Computed values

Q: What does r2SCAN meta-GGA give for intermetallic Zr2Ni2In(110) surface (Cmmm) (7.5 Å film)?
A: The avg. NN distance rNN is 2.524 Å, the separation of the film's two opposite outermost atomic planes is 5.992 Å and the shortest interatomic contact is 2.416 Å.

Q: What does DFT (PBEsol) give for a slab cut parallel to the (001) plane of intermetallic Au2SnBi (about 8 Å thick ({10-10} on the underlying hexagonal axes), with Sb for the outermost Bi)?
A: The avg. NN distance rNN is 2.778 Å, the z_max − z_min of the atomic positions is 5.969 Å and the first-neighbor distance from a substitutional site to the film's host atoms is 2.830 Å.

Task: estimate the r2SCAN meta-GGA result for intermetallic ScPt2Zn2Ga2(0001) surface (R-3m) (6.9 Å film).
Answer: avg. NN distance rNN 2.614 Å, separation of the film's two opposite outermost atomic planes 5.464 Å and shortest interatomic contact 2.526 Å

Task: estimate the r2SCAN meta-GGA result for the (110) surface of B19 WIr (Pmma) (8.2 Å film).
Answer: avg. NN distance rNN 2.595 Å, separation of the film's two opposite outermost atomic planes 6.800 Å and shortest interatomic contact 2.553 Å

Task: estimate the DFT (PBEsol) result for a slab cut parallel to the (0001) plane of intermetallic NiCu2Al2 (about 10 Å thick (on the ordered crystal's own axes), with Mg for the outermost Al).
Answer: avg. NN distance rNN 2.553 Å, z_max − z_min of the atomic positions 8.365 Å and first-neighbor distance from a substitutional site to the film's host atoms 2.737 Å

Task: estimate the HSE06 hybrid DFT result for the (010) facet of calcium lanthanum copper telluride CaLaCuTe3 (P2_1/m) (8.6 Å film).
Answer: avg. NN distance rNN 2.813 Å, separation of the film's two opposite outermost atomic planes 8.112 Å and shortest interatomic contact 2.524 Å

Q: What does r2SCAN meta-GGA give for the (11-20) surface of RuRh3Co2 (P3m1) (4.0 Å film)?
A: The avg. NN distance rNN is 2.464 Å, the separation of the film's two opposite outermost atomic planes is 2.642 Å and the shortest interatomic contact is 2.283 Å.

Q: What does r2SCAN meta-GGA give for the (11-20) facet of cadmium zinc selenide CdZn2Se3 (P3m1) (8.2 Å film)?
A: The avg. NN distance rNN is 2.442 Å, the separation of the film's two opposite outermost atomic planes is 6.990 Å and the shortest interatomic contact is 2.384 Å.

Q: What does r2SCAN meta-GGA give for the (110) surface of Mg4ScRh5 (P4/mmm) (6.6 Å film)?
A: The avg. NN distance rNN is 2.645 Å, the separation of the film's two opposite outermost atomic planes is 4.583 Å and the shortest interatomic contact is 2.587 Å.

Q: What does r2SCAN meta-GGA give for intermetallic PdAu2Zn6(100) surface (C2/m) (16.7 Å film)?
A: The avg. NN distance rNN is 2.630 Å, the separation of the film's two opposite outermost atomic planes is 15.32 Å and the shortest interatomic contact is 2.578 Å.

Q: What does r2SCAN meta-GGA give for the (110) surface of Sr2Sn2Bi (Cmmm) (13.1 Å film)?
A: The avg. NN distance rNN is 3.148 Å, the separation of the film's two opposite outermost atomic planes is 11.33 Å and the shortest interatomic contact is 2.807 Å.

Task: estimate the r2SCAN meta-GGA result for the (100) facet of strontium palladium phosphide SrPd2P4 (I4/mmm) (6.9 Å film).
Answer: avg. NN distance rNN 2.351 Å, separation of the film's two opposite outermost atomic planes 6.603 Å and shortest interatomic contact 2.179 Å

Q: What does r2SCAN meta-GGA give for the (110) surface of Rh5Pt3 (P4/mmm) (9.6 Å film)?
A: The avg. NN distance rNN is 2.645 Å, the separation of the film's two opposite outermost atomic planes is 7.631 Å and the shortest interatomic contact is 2.591 Å.

Q: What does DFT (PBEsol) give for the (010) surface of CuSnBiTe3 (P21/m) (8.5 Å film)?
A: The avg. NN distance rNN is 2.743 Å, the separation of the film's two opposite outermost atomic planes is 6.760 Å and the shortest interatomic contact is 2.507 Å.

Q: What does DFT (PBEsol) give for a slab cut parallel to the (101) plane of intermetallic Nb8Ru (about 9 Å thick ({310} on the underlying cubic axes), with Zr for the outermost Nb)?
A: The avg. NN distance rNN is 2.713 Å, the z_max − z_min of the atomic positions is 8.255 Å and the first-neighbor distance from a substitutional site to the film's host atoms is 2.659 Å.

Task: estimate the r2SCAN meta-GGA result for intermetallic Hf3TaNi2(110) surface (Fmm2) (8.8 Å film).
Answer: avg. NN distance rNN 2.572 Å, separation of the film's two opposite outermost atomic planes 7.712 Å and shortest interatomic contact 2.516 Å